- fluorinated m-HfO2(-111) with 18.3 F/nm², reaction Hf* + 4 F* + Ga(NMe2)3(g) → Hf vacancy + HfF3(NMe2)(g) + GaF(NMe2)2(g) at a top Hf atom (originally bonded to 6 F; already out on the surface, 6.3 Å from its lattice site), 1.31 nm² supercell with the surface rebuilt: r²SCAN+rVV10 (remark: this method missed its lab check on which materials etch; the surface has many rebuilt forms, and lower ones may exist; the surface is metastable, as it has a lower form) overall reaction energy per atom removed 2.96 eV